Crystal	System	Method	Remark	Result
disordered RuO2 layer on Ru(0001), with 3.8 OH per nm² (a model of ruthenium's native oxide), carrying the product of O-H* + MoF6 → O-MoF5* + HF	reaction MoF5* + H2 → MoHF4* + HF, 1.57 nm² cell	RPBE//r2SCAN+rVV10	not checked against measurements; its electronic state is in doubt; one patch of a glass that a learned potential made; the precursor's own reaction is doubtful	Ea from the adsorbed state 0.85 eV; ΔETS (vs. separated reactants) 1.00 eV
bare W(110)	reaction HfCl4 → HfCl3* + Cl* at a full inhibitor layer of 1,2-ethanedithiol (bound by ethanedithiol → C2H5S2* + ½ H2; 3.4 per nm²), less one molecule per cell,, 1.48 nm² cell	optB88-vdW//r2SCAN+rVV10	not checked against measurements; an unconfirmed saddle	ΔETS (vs. separated reactants) -1.97 eV; Ea from the adsorbed state 0.33 eV; shift of the transition-state energy by the inhibitor, inhibited less uninhibited surface, each at its best site 0.47 eV
a-HfO2 (6.7 OH/nm²)	tetrakis(dimethylamido)hafnium adsorbed on a full inhibitor layer of (dimethylamino)dimethyl(3,3,3-trifluoropropyl)silane (bound by SiMe2(C2H4CF3)(NMe2) + H* → SiC5H10F3* + C2H7N; 1.7 per nm²), 1.19 nm² cell	optB88-vdW//r2SCAN+rVV10	not checked against measurements; one patch of a glass that a learned potential made	adsorption energy for molecular (undissociated) adsorption, negative if favorable -1.05 eV
dehydrated surface of amorphous SiO2 bearing strained, exposed Si centers and 1.4 free OH groups per square nanometer	HfCl4 adsorbed on a full inhibitor layer of (dimethylamino)trimethylsilane (bound by SiMe3(NMe2) → SiC3H9* + C2H6N*; 0.7 per nm²), 1.45 nm² cell	HSE06-D3(BJ)//r2SCAN+rVV10	not checked against measurements; one patch of a glass that a learned potential made; the slab has a lower form	adsorption energy for molecular (undissociated) adsorption, negative if favorable -1.07 eV
bare Ru(0001) slab	reaction Ru(EtCp)2 → C14H17Ru* + H* (by C-H scission; Ru(EtCp)2 = bis(ethylcyclopentadienyl)ruthenium) at a full inhibitor layer of 1-octanethiol (bound by OctSH → C8H17S* + ½ H2; 5.7 per nm²), less one molecule per cell,, 1.57 nm² cell	r2SCAN+rVV10	an unconfirmed saddle; the reference layer relaxed to a lower form	Bader atomic charge of the Ru atom taking part in the reaction, at the transition state 0.12 e; Bader atomic charge of the C atom taking part in the reaction, at the transition state -0.18 e; Bader atomic charge of the H atom taking part in the reaction, at the transition state -0.05 e
bare TiN(100)	reaction C6H18NSi2* → CH3* + C5H15NSi2* at a full inhibitor layer of hexamethyldisilazane (bound by SiMe3(NHSiMe3) → Si2C6H18N* + ½ H2; 1.7 per nm²), 1.78 nm² cell	rev-vdW-DF2//r2SCAN+rVV10	r2SCAN+rVV10 missed its lab check on layers' densities and losses; an unconfirmed saddle; the saddle may be that of another motion	Ea 1.56 eV
amorphous Si3N4 film surface with NH2 and NH site densities of 4.3 and 4.3 nm⁻², respectively	reaction [C4H10O3Si]H* + MoCl5 → [C4H10O3Si]MoCl4* + HCl at a full inhibitor layer of butyltrihydroxysilane (bound by Si(nBu)(OH)3 + NH2* → SiC4H11O3* + NH3; 3.4 per nm²), 1.16 nm² cell, gas at 10 Pa	transition-state theory on optB88-vdW//r2SCAN+rVV10	not checked against measurements; from a constrained structure, not a true saddle; its edge-sharing tetrahedra may be unusually reactive; one patch of a glass that a learned potential made; the slab has a lower form; with estimated vibrations	base-10 logarithm of the reverse rate coefficient in s⁻¹ at 400 °C 10.5; log10 of the reactive sticking coefficient at 400 °C -7.4
bare Cu(111) slab	reaction Hf(NMe2)4 → Hf(NMe2)3* + NMe2* (Hf(NMe2)4 = tetrakis(dimethylamido)hafnium) at a full inhibitor layer of octylphosphonic acid (bound by OctPO3H2 → PC8H18O3* + ½ H2; 5.4 per nm²), 1.48 nm² cell	optB88-vdW//r2SCAN+rVV10	not checked against measurements; a surface atom is drawn up, over an unknown barrier; from a constrained structure, not a true saddle; its electronic state is in doubt; the inhibitors move aside, over an unknown barrier	ΔETS (vs. separated reactants) 3.59 eV; Ea from the adsorbed state 4.34 eV
amorphous MoO3 with 4.1 OH per nm² (a model of molybdenum's native oxide), carrying the product of O-H* + MoO2(acac)2 → O-MoO2(acac)* + Hacac	reaction MoO2(acac)* + H2 → MoHO(OH)(acac)*, 1.46 nm² cell, gas at 10 Pa	transition-state theory on rev-vdW-DF2//r2SCAN+rVV10	not checked against measurements; a structure isn't fully relaxed; one patch of a glass that a learned potential made; the precursor's own reaction is doubtful; with estimated vibrations	log10 of the rate constant from the adsorbed state in s⁻¹ at 250 °C -5.2
Ge(100)-(2×1), with one H on each dimer atom	reaction Ge-H* + PH2(tBu) → Ge-PH(tBu)* + H2 (PH2(tBu) = (tert-butyl)phosphine), 1.28 nm² cell, gas at 10 Pa	transition-state theory on ωB97M-V//r2SCAN+rVV10	r2SCAN+rVV10 missed its lab check on sticking probabilities; with estimated vibrations	Arrhenius activation energy at 250 °C, relative to the adsorbed state 2.32 eV; log10 of the rate constant from the adsorbed state in s⁻¹ at 250 °C -10.5; base-10 logarithm of the reverse rate coefficient in s⁻¹ at 250 °C -10.3; log10 of the reactive sticking coefficient at 250 °C -23.4
bare Co(0001) slab	reaction Mo(PhEt)2 → Mo(PhEt)* + PhEt* (Mo(PhEt)2 = bis(ethylbenzene)molybdenum), 1.47 nm² cell, gas at 10 Pa	transition-state theory on r2SCAN+rVV10	this method missed its lab check on sticking probabilities; a structure isn't fully relaxed; crowded by its periodic images; from a constrained structure, not a true saddle; the adsorbed molecule has a nearly broken bond; with estimated vibrations	log10 of the net turnover frequency in s⁻¹ at 150 °C, neglecting competing reactions 4.2; log10 of the net turnover frequency in s⁻¹ at 250 °C, neglecting competing reactions 4.1; log10 of the net turnover frequency in s⁻¹ at 350 °C, neglecting competing reactions 4.1; log10 of the net turnover frequency in s⁻¹ at 450 °C, neglecting competing reactions 4.0
hydroxylated wurtzite ZnO(0001), with 5.6 bridging OH per nm²	reaction [C6H5N]H* + MoCl5 → [C6H5N]MoCl4* + HCl at a full inhibitor layer of aniline (bound by aniline + OH* → C6H6N* + H2O; 4.9 per nm²), 1.44 nm² cell	r2SCAN+rVV10	not checked against measurements; from a constrained structure, not a true saddle; the polar slab has an unscreened field	ΔETS (vs. separated reactants) 3.18 eV
bare Mo(110) slab	reaction [C4H9S]* + Si(OH)(OtBu)3 → OH* + [C4H9S]Si(OtBu)3 (Si(OH)(OtBu)3 = tris(tert-butoxy)(hydroxy)silane) at a full inhibitor layer of butanethiol (bound by BuSH → C4H9S* + ½ H2; 5.9 per nm²), less one molecule per cell,, 1.54 nm² cell, gas at 10 Pa	transition-state theory on r2SCAN+rVV10	not checked against measurements; a surface atom is drawn up, over an unknown barrier; from a constrained structure, not a true saddle; the final products' energy is unknown; with estimated vibrations	log10 of the net turnover frequency in s⁻¹ at 150 °C, neglecting competing reactions -87.5; log10 of the net turnover frequency in s⁻¹ at 250 °C, neglecting competing reactions -71.5; log10 of the net turnover frequency in s⁻¹ at 350 °C, neglecting competing reactions -60.5